Calculated properties

Crystal, Case, Theory, Remark, Oxygen-17 quadrupolar coupling C_Q [MHz]
InGaZnO₄ quenched into the amorphous state at 270 K ps⁻¹, "O atom (bonded to 1 Ga and 2 Zn; 3.39 Å from the defect) at an O vacancy (charge 0; the missing O was bonded to 1 In and 2 Ga; nearest metals Ga at 1.7 Å, In at 2.0 Å, Ga at 2.1 Å, Ga at 3.0 Å and Zn at 3.3 Å)", HSE06 on r2SCAN geometries, such values missed their lab check; a learned potential made the glass, 5.04